Calculated properties

- 6-atom Ta cluster on the bare GaN(10-10) surface, most stable cluster geometry obtained, surface reaction not included: DFT-PBEsol (remark: the same calculation in r2SCAN+rVV10 missed its lab check; a larger cell may hold a lower, longer shape; rests on an intact structure that is metastable against reacting with the surface; the flat form isn't level) energy gain per atom on clustering of isolated adatoms (positive if clustering is favorable) 0.56 eV, reaction energy for cluster(N) → cluster(N−1) + isolated adatom, all adsorbed 0.84 eV, energy per atom relative to the bulk metal 1.84 eV, E_b = (E_slab + n E_atom − E_cluster/slab)/n 7.09 eV, binding energy relative to separate adsorbed clusters of 4 and 2 atoms (positive if bound) 1.93 eV, binding energy relative to separate adsorbed clusters of 3 and 3 atoms (positive if bound) 2.32 eV
- adsorbed Ru4 cluster on the basal plane of monolayer 1T-HfS2, most stable cluster geometry obtained, surface reaction not included: DFT-PBEsol (remark: the same calculation in r2SCAN+rVV10 missed its lab check; rests on an intact structure that is metastable against reacting with the surface; the flat form isn't level) energy gain per atom on clustering of isolated adatoms (positive if clustering is favorable) 0.29 eV, reaction energy for cluster(N) → cluster(N−1) + isolated adatom, all adsorbed -0.01 eV, energy per atom relative to the bulk metal 1.78 eV, E_b = (E_slab + n E_atom − E_cluster/slab)/n 5.99 eV
- Pd_3/α-cristobalite SiO2(101) with 4.9 single Si–OH groups per nm², most stable cluster geometry obtained, surface reaction not included: rev-vdW-DF2 (remark: the same calculation in r2SCAN+rVV10 missed its lab check; rests on an intact structure that is metastable against reacting with the surface) energy gain per atom on clustering of isolated adatoms (positive if clustering is favorable) 0.59 eV, reaction energy for cluster(N) → cluster(N−1) + isolated adatom, all adsorbed 1.24 eV, energy per atom relative to the bulk metal 2.28 eV, E_b = (E_slab + n E_atom − E_cluster/slab)/n 1.74 eV
- Co 2-atom cluster supported on TiN(111) with a complete NH layer occupying the next layer of N sites, most stable cluster geometry obtained, surface reaction not included: r2SCAN+rVV10 (remark: this method missed its lab check; rests on an intact structure that is metastable against reacting with the surface; an idealized termination) energy gain per atom on clustering of isolated adatoms (positive if clustering is favorable) 0.07 eV, reaction energy for cluster(N) → cluster(N−1) + isolated adatom, all adsorbed 0.14 eV, E_b = (E_slab + n E_atom − E_cluster/slab)/n 3.10 eV
- 6-atom Au cluster on the bare GaAs(110) surface, most stable cluster geometry obtained, surface reaction not included: rev-vdW-DF2 (remark: the same calculation in r2SCAN+rVV10 missed its lab check; the flat form isn't level) energy gain per atom on clustering of isolated adatoms (positive if clustering is favorable) 0.57 eV, energy per atom relative to the bulk metal 0.56 eV, E_b = (E_slab + n E_atom − E_cluster/slab)/n 2.81 eV, binding energy relative to separate adsorbed clusters of 4 and 2 atoms (positive if bound) 0.52 eV, binding energy relative to separate adsorbed clusters of 3 and 3 atoms (positive if bound) 0.31 eV
- W_5 on 2D hexagonal BN (monolayer), most stable cluster geometry obtained, surface reaction not included: rev-vdW-DF2 (remark: the same calculation in r2SCAN+rVV10 missed its lab check) energy gain per atom on clustering of isolated adatoms (positive if clustering is favorable) 4.57 eV, reaction energy for cluster(N) → cluster(N−1) + isolated adatom, all adsorbed 6.60 eV, energy per atom relative to the bulk metal 3.81 eV, E_b = (E_slab + n E_atom − E_cluster/slab)/n 4.92 eV, binding energy relative to separate adsorbed clusters of 3 and 2 atoms (positive if bound) 6.80 eV
- cluster of 4 Ti atoms on Cu(100), most stable cluster geometry obtained, surface reaction not included: DFT-PBEsol (remark: the same calculation in r2SCAN+rVV10 missed its lab check; its magnetic state differs between methods) energy gain per atom on clustering of isolated adatoms (positive if clustering is favorable) 0.80 eV, reaction energy for cluster(N) → cluster(N−1) + isolated adatom, all adsorbed 1.13 eV, energy per atom relative to the bulk metal 0.89 eV, E_b = (E_slab + n E_atom − E_cluster/slab)/n 4.93 eV, binding energy relative to separate adsorbed clusters of 2 and 2 atoms (positive if bound) 1.39 eV
- Ag_5 cluster on monolayer WSe2, most stable cluster geometry obtained, surface reaction not included: r2SCAN+rVV10 (remark: this method missed its lab check; the program warned about an electronic state; the flat form isn't level) energy gain per atom on clustering of isolated adatoms (positive if clustering is favorable) 1.04 eV, reaction energy for cluster(N) → cluster(N−1) + isolated adatom, all adsorbed 1.42 eV, energy per atom relative to the bulk metal 1.43 eV, E_b = (E_slab + n E_atom − E_cluster/slab)/n 1.75 eV, binding energy relative to separate adsorbed clusters of 3 and 2 atoms (positive if bound) 1.71 eV
- a 3-atom Sn cluster on monolayer MoS2, lowest form found, unreacted with the surface: r2SCAN+rVV10 (remark: this method missed its lab check) energy gain per atom on clustering of isolated adatoms (positive if clustering is favorable) 1.12 eV, reaction energy for cluster(N) → cluster(N−1) + isolated adatom, all adsorbed 1.82 eV, E_b = (E_slab + n E_atom − E_cluster/slab)/n 2.31 eV
- 3-atom rhodium cluster supported on bare β-Mo2N(001), most stable cluster geometry obtained, surface reaction not included: RPBE (remark: the same calculation in r2SCAN+rVV10 missed its lab check; rests on an intact structure that is metastable against reacting with the surface) energy gain per atom on clustering of isolated adatoms (positive if clustering is favorable) -0.19 eV, reaction energy for cluster(N) → cluster(N−1) + isolated adatom, all adsorbed 0.22 eV, energy per atom relative to the bulk metal 0.58 eV, E_b = (E_slab + n E_atom − E_cluster/slab)/n 4.40 eV
- Cu cluster of 2 atoms on the hydroxylated α-Al2O3(0001) surface, with 15.3 bridging OH per nm², most stable cluster geometry obtained, surface reaction not included: DFT-PBEsol (remark: the same calculation in r2SCAN+rVV10 missed its lab check; may include a change of the surface itself; a cluster changed between flat and heaped in this method) energy gain per atom on clustering of isolated adatoms (positive if clustering is favorable) 1.00 eV, reaction energy for cluster(N) → cluster(N−1) + isolated adatom, all adsorbed 2.00 eV, energy per atom relative to the bulk metal 2.14 eV, E_b = (E_slab + n E_atom − E_cluster/slab)/n 1.94 eV
- 4-atom Ti cluster on the bare, p(2×2)-reconstructed Si(100) surface with buckled dimers, most stable cluster geometry obtained, surface reaction not included: rev-vdW-DF2 (remark: the same calculation in r2SCAN+rVV10 missed its lab check; may include a change of the surface itself; an atom lies within the surface; a much lower form may have been missed; the flat form isn't level) energy gain per atom on clustering of isolated adatoms (positive if clustering is favorable) -0.02 eV, energy per atom relative to the bulk metal -0.01 eV, E_b = (E_slab + n E_atom − E_cluster/slab)/n 5.39 eV
- supported Co_6 cluster on the θ-TaN(0001) surface with a complete NH layer in the next N positions, most stable cluster geometry obtained, surface reaction not included: RPBE (remark: the same calculation in r2SCAN+rVV10 missed its lab check; rests on an intact structure that is metastable against reacting with the surface; an idealized termination) energy gain per atom on clustering of isolated adatoms (positive if clustering is favorable) 0.43 eV, reaction energy for cluster(N) → cluster(N−1) + isolated adatom, all adsorbed 0.50 eV, energy per atom relative to the bulk metal 1.92 eV, E_b = (E_slab + n E_atom − E_cluster/slab)/n 2.43 eV, binding energy relative to separate adsorbed clusters of 4 and 2 atoms (positive if bound) 0.74 eV, binding energy relative to separate adsorbed clusters of 3 and 3 atoms (positive if bound) -1.37 eV
- a 6-atom Ag cluster on Ag(111), lowest form found, unreacted with the surface: r2SCAN+rVV10 (remark: this method missed its lab check) energy gain per atom on clustering of isolated adatoms (positive if clustering is favorable) 0.32 eV, reaction energy for cluster(N) → cluster(N−1) + isolated adatom, all adsorbed 0.49 eV, energy per atom relative to the bulk metal 0.45 eV, E_b = (E_slab + n E_atom − E_cluster/slab)/n 2.72 eV, binding energy relative to separate adsorbed clusters of 4 and 2 atoms (positive if bound) 0.83 eV, binding energy relative to separate adsorbed clusters of 3 and 3 atoms (positive if bound) 0.99 eV
- cluster of 5 Ir atoms on Pt(111), most stable cluster geometry obtained, surface reaction not included: RPBE (remark: the same calculation in r2SCAN+rVV10 missed its lab check) energy gain per atom on clustering of isolated adatoms (positive if clustering is favorable) 0.88 eV, reaction energy for cluster(N) → cluster(N−1) + isolated adatom, all adsorbed 1.31 eV, energy per atom relative to the bulk metal 1.34 eV, E_b = (E_slab + n E_atom − E_cluster/slab)/n 5.19 eV, binding energy relative to separate adsorbed clusters of 3 and 2 atoms (positive if bound) 1.50 eV
- 5-atom Mo nanocluster on a bare rutile TiO2(110) support, most stable cluster geometry obtained, surface reaction not included: r2SCAN+rVV10 (remark: this method missed its lab check; the program warned about an electronic state; depends on the slab's thickness) energy gain per atom on clustering of isolated adatoms (positive if clustering is favorable) 1.56 eV, reaction energy for cluster(N) → cluster(N−1) + isolated adatom, all adsorbed 2.28 eV, energy per atom relative to the bulk metal 2.00 eV, E_b = (E_slab + n E_atom − E_cluster/slab)/n 3.99 eV, binding energy relative to separate adsorbed clusters of 3 and 2 atoms (positive if bound) 3.34 eV
- 3-atom Bi cluster on bare NiSi(010), in the setting Pnma, whose b is the shortest axis, minimum-energy geometry found, adsorbate–surface reaction allowed: r2SCAN+rVV10 (remark: this method missed its lab check; may include a change of the surface itself; it reacts with the surface, and a lower structure may well be missing; the thin slab distorts; the surface is metastable, as it has a lower form) energy gain per atom on clustering of isolated adatoms (positive if clustering is favorable) -0.01 eV, E_b = (E_slab + n E_atom − E_cluster/slab)/n 3.45 eV
- 5-atom W cluster on the bare AlN(10-10) surface, most stable cluster geometry obtained, surface reaction not included: r2SCAN+rVV10 (remark: this method missed its lab check; a larger cell may hold a lower, longer shape) energy gain per atom on clustering of isolated adatoms (positive if clustering is favorable) 2.28 eV, reaction energy for cluster(N) → cluster(N−1) + isolated adatom, all adsorbed 3.27 eV, energy per atom relative to the bulk metal 2.79 eV, E_b = (E_slab + n E_atom − E_cluster/slab)/n 5.56 eV, binding energy relative to separate adsorbed clusters of 3 and 2 atoms (positive if bound) 2.89 eV
- Ir_2 cluster on monolayer MoTe2, most stable cluster geometry obtained, surface reaction not included: HSE06+D3(BJ)//r2SCAN+rVV10 (remark: the same calculation in r2SCAN+rVV10 missed its lab check; rests on an intact structure that is metastable against reacting with the surface) energy gain per atom on clustering of isolated adatoms (positive if clustering is favorable) 0.12 eV, reaction energy for cluster(N) → cluster(N−1) + isolated adatom, all adsorbed 0.25 eV, E_b = (E_slab + n E_atom − E_cluster/slab)/n 3.54 eV
- a 3-atom Ni cluster on bare NiAl(110), lowest form found, unreacted with the surface: RPBE (remark: the same calculation in r2SCAN+rVV10 missed its lab check) energy gain per atom on clustering of isolated adatoms (positive if clustering is favorable) 0.17 eV, reaction energy for cluster(N) → cluster(N−1) + isolated adatom, all adsorbed 0.36 eV, energy per atom relative to the bulk metal 0.73 eV, E_b = (E_slab + n E_atom − E_cluster/slab)/n 3.41 eV
- 6-atom nickel cluster supported on bare β-Si3N4(0001), most stable cluster geometry obtained, surface reaction not included: DFT-PBEsol (remark: the same calculation in r2SCAN+rVV10 missed its lab check; the surface is metastable, as it has a lower form) energy gain per atom on clustering of isolated adatoms (positive if clustering is favorable) -0.08 eV, energy per atom relative to the bulk metal 0.42 eV, E_b = (E_slab + n E_atom − E_cluster/slab)/n 5.04 eV, binding energy relative to separate adsorbed clusters of 4 and 2 atoms (positive if bound) -0.19 eV, binding energy relative to separate adsorbed clusters of 3 and 3 atoms (positive if bound) 0.04 eV
- a 3-atom W cluster on bare tetragonal W2N(001), of the β-Mo2N type, lowest form found, unreacted with the surface: r2SCAN+rVV10 (remark: this method missed its lab check; rests on an intact structure that is metastable against reacting with the surface; the slab's magnetism may be an artefact; the surface is metastable, as it has a lower form) energy gain per atom on clustering of isolated adatoms (positive if clustering is favorable) 0.70 eV, reaction energy for cluster(N) → cluster(N−1) + isolated adatom, all adsorbed 1.43 eV, energy per atom relative to the bulk metal 1.85 eV, E_b = (E_slab + n E_atom − E_cluster/slab)/n 6.50 eV
- a 6-atom Au cluster on Ru(0001), with a quarter layer of O in hcp hollows (2×2), lowest form found, unreacted with the surface: r2SCAN+rVV10 (remark: this method missed its lab check; a larger cell may hold a lower, longer shape; the slab's magnetism may be an artefact) energy gain per atom on clustering of isolated adatoms (positive if clustering is favorable) 0.22 eV, reaction energy for cluster(N) → cluster(N−1) + isolated adatom, all adsorbed 0.34 eV, energy per atom relative to the bulk metal 0.38 eV, E_b = (E_slab + n E_atom − E_cluster/slab)/n 3.44 eV, binding energy relative to separate adsorbed clusters of 4 and 2 atoms (positive if bound) 0.41 eV, binding energy relative to separate adsorbed clusters of 3 and 3 atoms (positive if bound) 0.43 eV
- graphene-supported Re_6 cluster, most stable cluster geometry obtained, surface reaction not included: r2SCAN+rVV10 (remark: this method missed its lab check) energy gain per atom on clustering of isolated adatoms (positive if clustering is favorable) 4.17 eV, reaction energy for cluster(N) → cluster(N−1) + isolated adatom, all adsorbed 6.26 eV, energy per atom relative to the bulk metal 3.58 eV, E_b = (E_slab + n E_atom − E_cluster/slab)/n 4.38 eV, binding energy relative to separate adsorbed clusters of 4 and 2 atoms (positive if bound) 6.97 eV, binding energy relative to separate adsorbed clusters of 3 and 3 atoms (positive if bound) 7.85 eV
- cluster of 6 Al atoms on a 4H-SiC(0001) surface whose top-layer Si atoms are each terminated by a single H, most stable cluster geometry obtained, surface reaction not included: HSE06+D3(BJ)//r2SCAN+rVV10 (remark: the same calculation in r2SCAN+rVV10 missed its lab check; a larger cell may hold a lower, longer shape) energy gain per atom on clustering of isolated adatoms (positive if clustering is favorable) 1.59 eV, E_b = (E_slab + n E_atom − E_cluster/slab)/n 2.13 eV, binding energy relative to separate adsorbed clusters of 4 and 2 atoms (positive if bound) 2.90 eV
- clean m-HfO2(-111) surface with an adsorbed Fe_2 cluster, most stable cluster geometry obtained, surface reaction not included: rev-vdW-DF2 (remark: the same calculation in r2SCAN+rVV10 missed its lab check; rests on an intact structure that is metastable against reacting with the surface) energy gain per atom on clustering of isolated adatoms (positive if clustering is favorable) 0.83 eV, reaction energy for cluster(N) → cluster(N−1) + isolated adatom, all adsorbed 1.66 eV
- 4-atom Mo cluster on bare Si0.5Ge0.5(100), with buckled dimers (p(2×2)), most stable cluster geometry obtained, surface reaction not included: r2SCAN+rVV10 (remark: this method missed its lab check; may include a change of the surface itself; an atom lies within the surface; a much lower form may have been missed; rests on an intact structure that is metastable against reacting with the surface; the flat form isn't level) energy gain per atom on clustering of isolated adatoms (positive if clustering is favorable) 0.63 eV, reaction energy for cluster(N) → cluster(N−1) + isolated adatom, all adsorbed 0.87 eV, energy per atom relative to the bulk metal 1.51 eV, E_b = (E_slab + n E_atom − E_cluster/slab)/n 4.48 eV, binding energy relative to separate adsorbed clusters of 2 and 2 atoms (positive if bound) 0.61 eV
- 2-atom Ir cluster on the bare TiC(100) surface, most stable cluster geometry obtained, surface reaction not included: r2SCAN+rVV10 (remark: this method missed its lab check) energy gain per atom on clustering of isolated adatoms (positive if clustering is favorable) 0.53 eV, reaction energy for cluster(N) → cluster(N−1) + isolated adatom, all adsorbed 1.07 eV, energy per atom relative to the bulk metal 1.97 eV, E_b = (E_slab + n E_atom − E_cluster/slab)/n 5.61 eV